GGA-PBEsol gives VMoN2 in P312 an elastic stiffness c33 of 853.5 GPa, an elastic stiffness c44 of 284.9 GPa, a polycrystalline Poisson's ratio ν (Hill average) of 0.239, an aggregate compressional wave velocity VP of 9.193 km s⁻¹, a S-wave velocity of the polycrystalline material of 5.381 km s⁻¹ and a Debye temperature derived from elastic moduli of 850.3 K.

GGA-PBEsol gives tetragonal ZrIrIn5 in #123 an elastic stiffness c33 of 147.5 GPa, an elastic stiffness c44 of 37.77 GPa, a polycrystalline Poisson's ratio ν (Hill average) of 0.326, an aggregate compressional wave velocity VP of 3.977 km s⁻¹, a S-wave velocity of the polycrystalline material of 2.019 km s⁻¹ and a Debye temperature derived from elastic moduli of 242.7 K.

r²SCAN gives tetragonal RuCo2Ga3 in #123 an elastic stiffness c33 of 325.8 GPa, an elastic stiffness c44 of 117.1 GPa, a polycrystalline Poisson's ratio ν (Hill average) of 0.289, an aggregate compressional wave velocity VP of 5.942 km s⁻¹, a S-wave velocity of the polycrystalline material of 3.235 km s⁻¹ and a Debye temperature derived from elastic moduli of 466.5 K.

GGA-PBEsol gives tetragonal K2Mg2PSb in #99 an elastic stiffness c33 of 42.66 GPa, an elastic stiffness c44 of 13.41 GPa, a polycrystalline Poisson's ratio ν (Hill average) of 0.231, an aggregate compressional wave velocity VP of 4.331 km s⁻¹, a S-wave velocity of the polycrystalline material of 2.562 km s⁻¹ and a Debye temperature derived from elastic moduli of 279.5 K.

GGA-PBEsol predicts that BaCaZn2Ga2 in P-3m1 has an elastic stiffness c33 of 75.27 GPa, an elastic stiffness c44 of 23.24 GPa, a direction-averaged Drude plasma frequency of 3.592 eV, an intraband plasma energy for polarisation parallel to the basal plane of 3.672 eV, an ωp ∥ c of 3.426 eV and a bulk resistivity × MFP, directional mean of 21.50 10⁻¹⁶ Ω m².

GGA-PBEsol gives tetragonal SrZn2Al2 in #123 an elastic stiffness c33 of 109.0 GPa, an elastic stiffness c44 of 56.82 GPa, a direction-averaged Drude plasma frequency of 5.724 eV, an intraband plasma energy for polarisation parallel to the basal plane of 6.074 eV, an ωp ∥ c of 4.948 eV and a bulk resistivity × MFP, directional mean of 13.64 10⁻¹⁶ Ω m².

GGA-PBEsol gives hexagonal Mo2RuAl3 in #194 an elastic stiffness c33 of 360.3 GPa, an elastic stiffness c44 of 104.2 GPa, a polycrystalline Poisson's ratio ν (Hill average) of 0.264, an aggregate compressional wave velocity VP of 6.843 km s⁻¹, a S-wave velocity of the polycrystalline material of 3.874 km s⁻¹ and a Debye temperature derived from elastic moduli of 528.4 K.

GGA-PBEsol gives tetragonal Rb2MgSiSe4 in #121 an elastic stiffness c33 of 73.33 GPa, an elastic stiffness c44 of 9.56 GPa, a polycrystalline Poisson's ratio ν (Hill average) of 0.277, an aggregate compressional wave velocity VP of 3.134 km s⁻¹, a S-wave velocity of the polycrystalline material of 1.741 km s⁻¹ and a Debye temperature derived from elastic moduli of 190.6 K.

optPBE-vdW gives trigonal PtSnS2Te2 in #156 an elastic stiffness c33 of 18.60 GPa, an elastic stiffness c44 of 8.17 GPa and a polycrystalline Poisson's ratio ν (Hill average) of 0.327.

HSE06+D3(BJ) gives trigonal WReS3Te in #156 an elastic stiffness c33 of 90.96 GPa, an elastic stiffness c44 of 25.89 GPa and a polycrystalline Poisson's ratio ν (Hill average) of 0.223.

GGA-PBEsol gives tetragonal SrMnRhP2 in #119 an elastic stiffness c33 of 82.38 GPa, an elastic stiffness c44 of 48.41 GPa, a polycrystalline Poisson's ratio ν (Hill average) of 0.241, an aggregate compressional wave velocity VP of 5.268 km s⁻¹, a S-wave velocity of the polycrystalline material of 3.077 km s⁻¹ and a Debye temperature derived from elastic moduli of 394.7 K.

GGA-PBEsol predicts that tetragonal LaPtAl3 in #107 has an elastic stiffness c33 of 162.1 GPa, an elastic stiffness c44 of 49.05 GPa, a direction-averaged Drude plasma frequency of 4.244 eV, an intraband plasma energy for polarisation parallel to the basal plane of 4.399 eV, an ωp ∥ c of 3.917 eV and a bulk resistivity × MFP, directional mean of 14.96 10⁻¹⁶ Ω m².

GGA-PBEsol predicts that rhombohedral Sr2PtRh3 in #166 has an elastic stiffness c33 of 222.0 GPa, an elastic stiffness c44 of 59.09 GPa, a direction-averaged Drude plasma frequency of 4.201 eV, an intraband plasma energy for polarisation parallel to the basal plane of 4.199 eV, an ωp ∥ c of 4.204 eV and a bulk resistivity × MFP, directional mean of 12.82 10⁻¹⁶ Ω m².

HSE gives tetragonal Ta5Rh in #123 an elastic stiffness c33 of 302.3 GPa, an elastic stiffness c44 of 87.09 GPa, a polycrystalline Poisson's ratio ν (Hill average) of 0.359, an aggregate compressional wave velocity VP of 4.428 km s⁻¹, a S-wave velocity of the polycrystalline material of 2.074 km s⁻¹ and a Debye temperature derived from elastic moduli of 269.1 K.

r²SCAN gives tetragonal SrMg4Ge3 in #123 an elastic stiffness c33 of 109.9 GPa, an elastic stiffness c44 of 44.12 GPa, a polycrystalline Poisson's ratio ν (Hill average) of 0.186, an aggregate compressional wave velocity VP of 5.468 km s⁻¹, a S-wave velocity of the polycrystalline material of 3.396 km s⁻¹ and a Debye temperature derived from elastic moduli of 394.7 K.

GGA-PBEsol predicts that tetragonal Mg2HfZn3 in #123 has an elastic stiffness c33 of 98.94 GPa, an elastic stiffness c44 of 72.43 GPa, a direction-averaged Drude plasma frequency of 4.813 eV, an intraband plasma energy for polarisation parallel to the basal plane of 5.096 eV, an ωp ∥ c of 4.192 eV and a bulk resistivity × MFP, directional mean of 14.33 10⁻¹⁶ Ω m².

GGA-PBEsol gives Hf2VAu in P4/mmm an elastic stiffness c33 of 157.2 GPa, an elastic stiffness c44 of 73.10 GPa, a direction-averaged Drude plasma frequency of 4.720 eV, an intraband plasma energy for polarisation parallel to the basal plane of 5.004 eV, an ωp ∥ c of 4.093 eV and a bulk resistivity × MFP, directional mean of 8.784 10⁻¹⁶ Ω m².

GGA-PBEsol predicts that trigonal TaV3Si2C2 in #156 has an elastic stiffness c33 of 332.1 GPa, an elastic stiffness c44 of 196.9 GPa, a polycrystalline Poisson's ratio ν (Hill average) of 0.274, an aggregate compressional wave velocity VP of 7.147 km s⁻¹, a S-wave velocity of the polycrystalline material of 3.990 km s⁻¹ and a Debye temperature derived from elastic moduli of 582.9 K.

rVV10 predicts that trigonal SeAs2O6F2 in #147 has an elastic stiffness c33 of 35.22 GPa, an elastic stiffness c44 of 14.07 GPa, a maximum phonon frequency at Γ (simulation cell) of 783.3 1/cm and a polycrystalline Poisson's ratio ν (Hill average) of 0.240.

HSE gives trigonal HfTaSi2C4 in #156 an elastic stiffness c33 of 389.9 GPa, an elastic stiffness c44 of 29.83 GPa, a polycrystalline Poisson's ratio ν (Hill average) of 0.350, an aggregate compressional wave velocity VP of 6.119 km s⁻¹, a S-wave velocity of the polycrystalline material of 2.941 km s⁻¹ and a Debye temperature derived from elastic moduli of 422.7 K.

rVV10 predicts that rhombohedral As2SSe2 in #166 has an elastic stiffness c33 of 46.07 GPa, an elastic stiffness c44 of 19.45 GPa and a polycrystalline Poisson's ratio ν (Hill average) of 0.242.

GGA-PBEsol gives Ti2Pt2Cu2InAl in P-4m2 an elastic stiffness c33 of 188.6 GPa, an elastic stiffness c44 of 91.24 GPa, a polycrystalline Poisson's ratio ν (Hill average) of 0.384, an aggregate compressional wave velocity VP of 4.639 km s⁻¹, a S-wave velocity of the polycrystalline material of 2.011 km s⁻¹ and a Debye temperature derived from elastic moduli of 275.3 K.

GGA-PBEsol gives tetragonal ordered Mg0.4Cd0.6Se in #119 an elastic stiffness c33 of 59.48 GPa, an elastic stiffness c44 of 21.93 GPa, a polycrystalline Poisson's ratio ν (Hill average) of 0.364, an aggregate compressional wave velocity VP of 3.855 km s⁻¹, a S-wave velocity of the polycrystalline material of 1.782 km s⁻¹ and a Debye temperature derived from elastic moduli of 198.3 K.

DFT-LDA gives rhombohedral MgAgCl3 in #148 an elastic stiffness c33 of 55.62 GPa, an elastic stiffness c44 of 5.21 GPa, a polycrystalline Poisson's ratio ν (Hill average) of 0.413, an aggregate compressional wave velocity VP of 4.080 km s⁻¹, a S-wave velocity of the polycrystalline material of 1.571 km s⁻¹ and a Debye temperature derived from elastic moduli of 193.8 K.

GGA-PBEsol predicts that trigonal CsScCdI6 in #149 has an elastic stiffness c33 of 11.68 GPa, an elastic stiffness c44 of 4.02 GPa, a polycrystalline Poisson's ratio ν (Hill average) of 0.340, an aggregate compressional wave velocity VP of 1.972 km s⁻¹, a S-wave velocity of the polycrystalline material of 0.970 km s⁻¹ and a Debye temperature derived from elastic moduli of 90.13 K.

HSE06+D3(BJ) predicts that trigonal ZrSnTe4 in #156 has an elastic stiffness c33 of 49.86 GPa, an elastic stiffness c44 of 12.03 GPa and a polycrystalline Poisson's ratio ν (Hill average) of 0.272.

GGA-PBEsol predicts that Ta3Nb2Zn in P4/mmm has an elastic stiffness c33 of 273.4 GPa, an elastic stiffness c44 of 58.43 GPa, a direction-averaged Drude plasma frequency of 5.479 eV, an intraband plasma energy for polarisation parallel to the basal plane of 6.131 eV, an ωp ∥ c of 3.858 eV and a bulk resistivity × MFP, directional mean of 7.888 10⁻¹⁶ Ω m².

GGA-PBEsol gives hexagonal YPt2Ga3 in #191 an elastic stiffness c33 of 290.2 GPa, an elastic stiffness c44 of 57.22 GPa, a direction-averaged Drude plasma frequency of 5.500 eV, an intraband plasma energy for polarisation parallel to the basal plane of 5.326 eV, an ωp ∥ c of 5.832 eV and a bulk resistivity × MFP, directional mean of 13.36 10⁻¹⁶ Ω m².

HSE gives hexagonal ZrPd3Si2 in #191 an elastic stiffness c33 of 316.4 GPa, an elastic stiffness c44 of 62.66 GPa, a polycrystalline Poisson's ratio ν (Hill average) of 0.359, an aggregate compressional wave velocity VP of 5.463 km s⁻¹, a S-wave velocity of the polycrystalline material of 2.560 km s⁻¹ and a Debye temperature derived from elastic moduli of 341.1 K.

HSE predicts that SrPtAl3 in I4mm has an elastic stiffness c33 of 136.9 GPa, an elastic stiffness c44 of 42.87 GPa, a polycrystalline Poisson's ratio ν (Hill average) of 0.287, an aggregate compressional wave velocity VP of 4.760 km s⁻¹, a S-wave velocity of the polycrystalline material of 2.603 km s⁻¹ and a Debye temperature derived from elastic moduli of 314.1 K.

GGA-PBEsol predicts that B3P2N in P3m1 has an elastic stiffness c33 of 525.9 GPa, an elastic stiffness c44 of 152.3 GPa, a polycrystalline Poisson's ratio ν (Hill average) of 0.212, a HV (empirical estimate) of 21.39 GPa, an aggregate compressional wave velocity VP of 11.17 km s⁻¹ and a S-wave velocity of the polycrystalline material of 6.753 km s⁻¹.

GGA-PBEsol predicts that hexagonal ZrRuAl in #189 has an elastic stiffness c33 of 206.7 GPa, an elastic stiffness c44 of 74.87 GPa, a polycrystalline Poisson's ratio ν (Hill average) of 0.345, an aggregate compressional wave velocity VP of 5.737 km s⁻¹, a S-wave velocity of the polycrystalline material of 2.794 km s⁻¹ and a Debye temperature derived from elastic moduli of 365.9 K.